{"formula": "triclinic AmLaLiSbO6", "sg": "No. 2", "xc": "DFT-r2SCAN", "magnetization M [μB/atom]": 0.6}
{"formula": "tetragonal FeNb4Ge3", "sg": "No. 140", "xc": "DFT-r2SCAN", "magnetization M [μB/atom]": 0.3}
{"formula": "Pu2F5", "sg": "Ibam", "xc": "DFT-r2SCAN", "magnetization M [μB/atom]": 0.0}
{"formula": "monoclinic PdCuBr4", "sg": "No. 12", "xc": "r2SCAN+U+rVV10", "magnetization M [μB/atom]": 0.0}
{"formula": "TaNbSe4", "sg": "P-6m2", "xc": "r2SCAN+rVV10", "magnetization M [μB/atom]": 0.3}
{"formula": "orthorhombic Rh2MnNb", "sg": "No. 59", "xc": "DFT-r2SCAN", "magnetization M [μB/atom]": 0.0}
{"formula": "monoclinic PuFr3F7", "sg": "No. 8", "xc": "DFT-r2SCAN", "magnetization M [μB/atom]": 0.4}
{"formula": "orthorhombic WV14Nb", "sg": "No. 65", "xc": "DFT-r2SCAN", "magnetization M [μB/atom]": 0.0}